Simulation summary

NbW [P4/nmm] by r2SCAN => DOS at the Fermi level 0.56 per eV per atom
PaMnFeP2 [I-4m2] by r2SCAN => CIELAB lightness 79, colour parameter a* 0.00, CIELAB yellow-blue coordinate b* 0.00, C*<sub>ab</sub> 0.00